DFT results

When NiSe (nickel selenide) (space group P4/nmm) is calculated with r2SCAN+rVV10, the total magnetic moment per atom is 0.00 μB/atom. When NbNi$_{3}$P$_{3}$ (niobium nickel phosphide) (space group Pnma) is calculated with r2SCAN+rVV10, the total magnetic moment per atom is 0.00 μB/atom.